{"compound": "cubic barium stannate", "space_group": "Pm3̄m", "system": "F_O center, in the growth limit that most favours this defect", "method": "r²SCAN with HSE06 band edges", "remark": "further charges may be stable", "formation energy in the 0 charge state with the Fermi level at the valence band maximum [eV]": 0.35}
{"compound": "Ba₃Ir₂O₇", "space_group": "I4/mmm", "method": "r²SCAN", "Ir-projected spin moment magnitude from a calculation with spin-orbit coupling [μ_B]": 0.15}
{"compound": "Bi2Si2O7", "space_group": "C2/m", "system": "V on Bi's site", "method": "r²SCAN with HSE06 band edges", "transition level ε(2+/+) measured from the VBM [eV]": 0.84, "transition level ε(2+/+) measured down from the CBM [eV]": 2.64, "transition level ε(+/0) measured from the VBM [eV]": 1.57, "transition level ε(+/0) measured down from the CBM [eV]": 1.92, "transition level ε(0/-) measured from the VBM [eV]": 2.69, "transition level ε(0/-) measured down from the CBM [eV]": 0.79}
{"compound": "hexagonal Laves phase VBe₂", "method": "r²SCAN", "remark": "The state that began with all its spins parallel has moments of quite other sizes, and lies 0.43 meV per spin above this order in r2SCAN, which is far less than in the model. So its spins don't follow the model, and none of these values can be relied on", "ΘCW [K]": 3.7}
{"compound": "BaSr2Au", "space_group": "R3m", "system": "197Au Mössbauer spectrum", "method": "r²SCAN", "Au quadrupole splitting [mm/s]": 0.09, "Vzz at the Au nucleus [×10²¹ V/m²]": 0.85, "gold electric field gradient (EFG) asymmetry parameter": 0.00}
{"compound": "ZrCl₃ (zirconium trichloride)", "space_group": "P6₃/mcm", "method": "revPBE+D3", "E_form [eV atom⁻¹]": -1.9, "experiment": "ZrCl3 (phase not stated): formation enthalpy = -719.6 kJ/mol"}
{"compound": "stannite-type CuZn₂InS₄", "system": "F_S center", "method": "HSE", "transition level ε(+/-) measured from the VBM [eV]": 1.52, "transition level ε(+/-) measured down from the CBM [eV]": 0.53}
{"compound": "Ge₃As₂Se₆", "space_group": "R3̄m", "system": "negative charge carriers (e⁻)", "method": "HSE06+SOC", "thermoelectric power at 900 K and a carrier density of 1e+18 cm⁻³ [μV/K]": -5, "thermoelectric power at 900 K and a carrier density of 1e+21 cm⁻³ [μV/K]": -122}
{"compound": "PtCuAgAu", "space_group": "P4mm", "method": "r²SCAN", "Vzz at the Pt nucleus [×10²¹ V/m²]": 4.72, "platinum electric field gradient (EFG) asymmetry parameter": 0.00}
{"compound": "AgHg₂GaS₄", "space_group": "I4̄2m", "method": "GW (G0W0@r²SCAN)", "calculated Eg (direct) [eV]": 1.29, "calculated band gap including spin-orbit coupling [eV]": 1.27, "calculated direct gap Eg,dir with spin-orbit coupling included [eV]": 1.27}
{"compound": "CdTe (110) [F4̄3m] on a BaAu₂P₄ (001) [Fddd] substrate", "method": "r²SCAN+rVV10", "dipole potential step across the interface [eV]": 1.66}
{"compound": "K₃NpO₄(OH)₂·2H₂O", "space_group": "P2₁/c", "system": "T/K = 300", "method": "r²SCAN", "heat-carrier mean free path (median) [nm]": 8.9}
{"compound": "NpNCl", "space_group": "R3̄m", "method": "r²SCAN+rVV10", "magnetization [T]": 0.59}
{"compound": "Bi₂O₂S (021) [Pnnm] with a ZrTe₂ (0001) [P3̄m1] overlayer", "method": "r²SCAN+rVV10 with HSE06 band edges", "remark": "this method failed a lab check: a barrier's change between two metals on one substrate", "barrier height ΦBn [eV]": 0.75}
{"compound": "MgNi₄Al₃", "space_group": "R3̄m", "method": "r²SCAN", "energy of the lowest-lying plasmon [eV]": 16.82}
{"compound": "Ba₃AlSb₃", "space_group": "Cmce", "system": "negative charge carriers (e⁻)", "method": "HSE06+SOC", "thermoelectric power at 600 K and a carrier density of 1e+21 cm⁻³ [μV/K]": -60}
{"compound": "CuAlTeSe", "space_group": "I2₁2₁2₁", "method": "r²SCAN", "polaronic hole mass [m_e]": 0.83}
{"compound": "La₂Co₂Te", "space_group": "P6₃/mmc", "method": "r²SCAN+SOC", "magneto-crystalline anisotropy energy density K_MCA [MJ/m³]": -0.016, "magnetic anisotropy energy (MAE) [meV per magnetic atom]": -0.0065}
{"compound": "tetragonal SZO", "system": "Fe_Zr center, in the growth limit that most favours this defect", "method": "r²SCAN with HSE06 band edges", "remark": "further charges may be stable; The perfect crystal gains by a distortion that a defect or a carrier set off in another calculation, so it is probably unstable at 0 K, and these numbers are for the undistorted form", "formation energy in the +2 charge state with the Fermi level at the valence band maximum [eV]": -1.93, "formation energy in the +1 charge state with the Fermi level at the valence band maximum [eV]": -1.05, "formation energy in the 0 charge state with the Fermi level at the valence band maximum [eV]": 0.83}
{"compound": "ZrCo (zirconium cobalt)", "space_group": "Pnma", "method": "r²SCAN", "remark": "The state that began with all its spins parallel has lost its moments, and lies 24 meV per spin above this order in r2SCAN, which is far less than parallel spins do in the model. So its spins don't follow the model, and none of these values can be relied on", "ΘCW [K]": -221, "magnon energy bandwidth [meV]": 237, "max. magnon speed [km/s]": 61}
{"compound": "RbPdH₃", "space_group": "P6₃/mmc", "method": "r²SCAN", "T_lum (film thickness 10 nm) [%]": 81}
{"compound": "TeO3", "space_group": "C2/m", "method": "r²SCAN+rVV10", "rms atomic displacement of tellurium per Cartesian direction at 0 K [Å]": 0.032, "rms atomic displacement of oxygen per Cartesian direction at 0 K [Å]": 0.055}
{"compound": "Sc₅Zr", "space_group": "P6̄2m", "method": "r²SCAN", "electron count per formula unit in the interstitial region": 0.27}
{"compound": "Li₂HgAlF₈", "space_group": "Cmmm", "method": "r²SCAN", "absolute value of the nuclear quadrupole coupling constant of mercury [MHz]": 50.0, "highest pure quadrupole resonance frequency of mercury [MHz]": 27.2}
{"compound": "Ca₆Tc₂N₆H", "space_group": "R3̄", "method": "HSE", "calculated Eg [eV]": 0.2}
{"compound": "I41/amd GdVO4(110) on Fm-3m PbSe(100)", "method": "r²SCAN+rVV10 with HSE06 band edges", "remark": "4f levels left out; this method missed its lab check", "electron barrier from the substrate into the film [eV]": 0.21}
{"compound": "MnNi₁₅As₄", "space_group": "P4/mmm", "method": "r²SCAN+SOC", "orbital moment per Mn atom (M ∥ c) [μ_B]": 0.014, "Mn orbital moment for magnetization along [110] [μ_B]": 0.015}
{"compound": "PbBAsO₅", "space_group": "P3₁", "system": "T/K = 300", "method": "r²SCAN", "phonon frequency below which 50% of the heat is carried [1/cm]": 150}
{"compound": "AgMgPdF6", "space_group": "C2/c", "method": "r²SCAN shifted to the HSE06 gap", "refractive index n (λ = 589 nm)": 1.44, "long-wavelength Δn": 0.281, "birefringence at a wavelength of 589 nm": 0.985}
{"compound": "beta-K2Te2", "space_group": "P63/mmc", "system": "holes", "method": "r²SCAN+SOC", "remark": "The undoped crystal's own electrons and holes change the coefficient by 10 μV/K or more up to 10¹⁹ per cm³ at 900 K, and the second set's often at heavier doping and lower temperature too. Those values hang on the gap, and on giving electrons and holes the same relaxation time. r2SCAN usually makes a gap too narrow. HSE06 gives these bands a gap of 1.19 eV", "thermoelectric power at 300 K and a carrier density of 1e+21 cm⁻³ [μV/K]": 34}
{"compound": "SrYCuSe₂S", "space_group": "Cmcm", "method": "r²SCAN+SOC", "ratio of electrical conductivity to relaxation time at 600 K without doping [×10¹⁸ per Ω m s]": 1e-05}
{"compound": "Fe₃Pd₂Pt", "space_group": "Cmmm", "method": "r²SCAN+SOC", "magneto-crystalline anisotropy energy density K_MCA [MJ/m³]": 2.35, "magnetic anisotropy energy (MAE) [meV per magnetic atom]": 0.40, "μ₀H_a [T]": 3.9, "magnetic hardness parameter κ": 1.15, "theoretical maximum energy product [kJ/m³]": 445}